DFT results

* BaSnZrTiO6 (P4mm), -0.75% biaxial strain in the (001) plane: PBEsol energy difference ΔE with respect to the unstrained lattice 0.689 meV atom⁻¹, half-trace of the in-plane stress tensor (compression negative) -1.031 GPa
* orthorhombic perovskite YScO3, +1% uniaxial strain along [100]: SevenNet-0+D3(BJ) (machine-learned potential) energy difference ΔE with respect to the unstrained lattice 0.876 meV atom⁻¹, uniaxial stress (tension positive) 2.291 GPa
* Ti5Cu6Al (Immm), +1.6% biaxial strain in the (010) plane, other dimensions held: CHGNet 0.3.0 (machine-learned potential) energy difference ΔE with respect to the unstrained lattice 5.022 meV atom⁻¹, half-trace of the in-plane stress tensor (compression negative) 3.416 GPa
* ZrSeS (P-4m2), -0.5% uniaxial strain along [100]: r2SCAN energy difference ΔE with respect to the unstrained lattice 0.167 meV atom⁻¹, uniaxial stress (tension positive) -0.383 GPa
* Li8SnGeO8 (Amm2), +4.5% shear strain between [010] and [001]: PET-MAD-S 1.6 (machine-learned potential) energy difference ΔE with respect to the unstrained lattice 2.555 meV atom⁻¹, stress in shear 1.854 GPa
* RuIrO4 (Cmmm), +3% uniaxial strain along [010], other dimensions held: r2SCAN (remark: doubtful) energy difference ΔE with respect to the unstrained lattice 13.73 meV atom⁻¹
* TiBr2I2 (Cmmm), +3.6% shear strain between [001] and [100]: MACE-MPA-0+D3(BJ) (machine-learned potential) (remark: doubtful: it relaxed to a cell whose proportions differ from the given one's by over 8%) energy difference ΔE with respect to the unstrained lattice 1.020 meV atom⁻¹, stress in shear 0.287 GPa
* SnGe2SiO8 (Cmmm), -1.6% uniaxial strain along [010]: MACE-MPA-0 (machine-learned potential) energy difference ΔE with respect to the unstrained lattice 3.301 meV atom⁻¹, uniaxial stress (tension positive) -6.746 GPa
* LaCN2Cl (P21/m), -3.6% biaxial strain in the (001) plane: revTPSS energy difference ΔE with respect to the unstrained lattice 28.23 meV atom⁻¹, half-trace of the in-plane stress tensor (compression negative) -8.007 GPa
* Ge3SnSe2Te2 (P4mm), +0.8% uniaxial strain along [110]: PET-OMat-S (machine-learned potential) energy difference ΔE with respect to the unstrained lattice 0.536 meV atom⁻¹, uniaxial stress (tension positive) 0.835 GPa
* antiferrodistortive SrTiO3, +1.5% biaxial strain in the (110) plane: SevenNet-l3i5+D3(BJ) (machine-learned potential) energy difference ΔE with respect to the unstrained lattice 5.767 meV atom⁻¹, half-trace of the in-plane stress tensor (compression negative) 5.014 GPa
* CaEuFe4Si4 (Cmmm), -3% biaxial strain in the (010) plane, other dimensions held: MACE-MPA-0 (machine-learned potential) energy difference ΔE with respect to the unstrained lattice 22.92 meV atom⁻¹, half-trace of the in-plane stress tensor (compression negative) -8.308 GPa
* GaAlP2 (P3m1), +2% biaxial strain in the (0001) plane: PET-MAD-S 1.6 (machine-learned potential) energy difference ΔE with respect to the unstrained lattice 9.360 meV atom⁻¹, half-trace of the in-plane stress tensor (compression negative) 3.566 GPa
* Ir5CuAl4 (P4/mmm), -0.5% biaxial strain in the (001) plane: MACE-MPA-0 (machine-learned potential) energy difference ΔE with respect to the unstrained lattice 0.740 meV atom⁻¹, half-trace of the in-plane stress tensor (compression negative) -1.746 GPa
* In3GaPAs3 (P3m1), +1.5% biaxial strain in the (0001) plane, other dimensions held: PBEsol energy difference ΔE with respect to the unstrained lattice 5.011 meV atom⁻¹, half-trace of the in-plane stress tensor (compression negative) 2.035 GPa
* NbAs (I41md), +1.5% shear strain between [100] and [001]: HSE06 energy difference ΔE with respect to the unstrained lattice 0.834 meV atom⁻¹, stress in shear 1.192 GPa
* SnC9Si2 (P-4m2), +3.6% uniaxial strain along [110], other dimensions held: PET-MAD-S 1.6 (machine-learned potential) energy difference ΔE with respect to the unstrained lattice 15.66 meV atom⁻¹, uniaxial stress (tension positive) 16.11 GPa
* SrCu2O2 (I41/amd), +2% biaxial strain in the (001) plane, other dimensions held: PET-OMat-S (machine-learned potential) energy difference ΔE with respect to the unstrained lattice 4.784 meV atom⁻¹, half-trace of the in-plane stress tensor (compression negative) 2.467 GPa
* In6AlSb7 (R3m), +2% uniaxial strain along [0001]: PBEsol energy difference ΔE with respect to the unstrained lattice 2.954 meV atom⁻¹, uniaxial stress (tension positive) 1.405 GPa
* SrNb2O6 (P-31m), -1.6% biaxial strain in the (0001) plane: SevenNet-0 (machine-learned potential) energy difference ΔE with respect to the unstrained lattice 5.202 meV atom⁻¹, half-trace of the in-plane stress tensor (compression negative) -3.458 GPa
* SrCu4Sn2 (I4/mcm), +2.4% biaxial strain in the (001) plane: r2SCAN (remark: doubtful) energy difference ΔE with respect to the unstrained lattice 9.818 meV atom⁻¹
* V5Al4 (I4/mmm), +0.5% biaxial strain in the (110) plane: MACE-MPA-0 (machine-learned potential) energy difference ΔE with respect to the unstrained lattice 0.416 meV atom⁻¹, half-trace of the in-plane stress tensor (compression negative) 0.926 GPa
* RbSmO2 (R-3m), +1.5% uniaxial strain along [0001], other dimensions held: MACE-MPA-0 (machine-learned potential) energy difference ΔE with respect to the unstrained lattice 1.484 meV atom⁻¹, uniaxial stress (tension positive) 1.683 GPa
* β-ZrSi (Cmcm), +2.25% uniaxial strain along [100]: PET-OMAD-S (machine-learned potential) energy difference ΔE with respect to the unstrained lattice 3.940 meV atom⁻¹, uniaxial stress (tension positive) 3.257 GPa
* h-BN (P63/mmc), -2.4% uniaxial strain along [1-100]: rev-vdW-DF2 energy difference ΔE with respect to the unstrained lattice 14.01 meV atom⁻¹, uniaxial stress (tension positive) -20.89 GPa
* Mg2Zn3O5 (Imm2), -1.5% biaxial strain in the (001) plane: MACE-MPA-0 (machine-learned potential) energy difference ΔE with respect to the unstrained lattice 1.926 meV atom⁻¹, half-trace of the in-plane stress tensor (compression negative) -1.705 GPa
* CoNi5 (P-62m), -1% biaxial strain in the (0001) plane: EAM (force field) energy difference ΔE with respect to the unstrained lattice 2.750 meV atom⁻¹, half-trace of the in-plane stress tensor (compression negative) -4.091 GPa
* Chevrel-phase Mo3S4, +1.5% shear strain between [11-20] and [0001]: PBEsol energy difference ΔE with respect to the unstrained lattice 0.505 meV atom⁻¹, stress in shear 0.596 GPa
* BeCu2GeS4 (I-4), -1% biaxial strain in the (001) plane: PET-OMat-S+D3(BJ) (machine-learned potential) energy difference ΔE with respect to the unstrained lattice 1.244 meV atom⁻¹, half-trace of the in-plane stress tensor (compression negative) -1.201 GPa
* Sc2AsTe (R-3m), +3% uniaxial strain along [11-20], other dimensions held: CHGNet 0.3.0 (machine-learned potential) energy difference ΔE with respect to the unstrained lattice 4.182 meV atom⁻¹, uniaxial stress (tension positive) 1.989 GPa
* Sn2Si4GeC (Pm), +1.12% shear strain between [001] and [010]: PET-OMat-S (machine-learned potential) energy difference ΔE with respect to the unstrained lattice 0.304 meV atom⁻¹, stress in shear 0.436 GPa
* h-ZrRuP (P-62m), -1% biaxial strain in the (11-20) plane: PET-OMAD-S (machine-learned potential) energy difference ΔE with respect to the unstrained lattice 3.454 meV atom⁻¹, half-trace of the in-plane stress tensor (compression negative) -3.696 GPa